Calculated properties

[PET-MAD-S 1.6 (machine-learned potential)] KI in P63/mmc, at 1 GPa: bulk modulus = 17 GPa; vs lab value: KI (rocksalt, Fm-3m) at ambient pressure: bulk modulus = 11.7 GPa (293 K)